We ran ωB97M-V/SMD//B3LYP-D4 on aqueous-phase scission of the silicon–oxygen bond in SiF₃-OSiH₃ (a molecular model for SiO₂) by HF (2 additional explicit water molecules, 1 M etchant, associative mechanism) (remark: this method missed its lab check) and found that its ΔE_elec of the product complex vs. separated reactants is -60.2 kJ mol⁻¹.
When a freestanding (100)-oriented tetragonal Hf₀.₅Zr₀.₅O₂ (P42/nmc) thin film with a thickness of 8 cation layers (3.6 × 3.6 × 5.2 Å cell setting, Hf/Zr ordered in alternate layers, 1 excess O bound as peroxide per 37 Å² of each surface) is calculated with r²SCAN+rVV10 (remark: not checked against measurements; only metastable; rough), the triplet–singlet energy difference (positive when the singlet is lower) is 3.9 eV.
When a near-interface N vacancy complexed with 2 H atoms at Al₂O₃/GaN(0001) (interface 1 (Al₂O₃ on Ga-polar GaN(0001)), 4.1 Å into the GaN) is calculated with HISS (remark: one site in one model; not checked against measurements), the energy required to remove 2 H as free atoms, with the charge staying at +3 is 5.31 eV, the energy required to remove 2 H as free atoms, with the charge staying at +2 is 3.92 eV, the energy required to remove 2 H as free atoms, with the charge staying at +1 is 4.53 eV, the energy required to remove 2 H as free atoms, with the charge staying at 0 is 4.20 eV, the energy required to remove 2 H as free atoms, with the charge staying at -1 is 4.16 eV and the Eb relative to 2 isolated H atoms (Eb > 0 if bound), EF at the valence band maximum of GaN is 5.31 eV.
We ran r²SCAN+rVV10 on rescaled PBEsol geometries on the Mn impurity on the (110) surface of tungsten (Im-3m) (substitutional Mn on a mid-terrace top-layer W site of unreconstructed vicinal (5 4 -1), 11.6 Å wide terraces, one Mn every 8.2 Å along the [1-11] step direction) (remark: relaxed with another moment than this method's) and found that its Mn magnetic moment is 3.4 μ_B.